crystal & symmetry & method & E_hull [meV/atom] & energy of cohesion [eV per atom] & density ρ [g/cm^3] & formation energy with SOC [eV per atom] \\
\hline
BrGdTe & #59 & r²SCAN+rVV10 & 30 & 4.59 & 5.70 & -1.821 \\